DFT results

LAK on r2SCAN geometries predicts that an O atom (bonded to 2 In and 1 Zn; 3.64 Å from the defect) at interstitial H (charge -1; as H on metal; nearest metals In at 1.8 Å, Zn at 1.9 Å, Ga at 2.7 Å, In at 2.9 Å and In at 3.3 Å) in amorphous multicomponent oxide with In, Ga and Zn cations in a mole ratio of 3:1:1 (remark: such values missed their lab check; a learned potential made the glass; usually not the lowest form at this charge) has a quadrupole coupling C_Q of ¹⁷O of 4.13 MHz.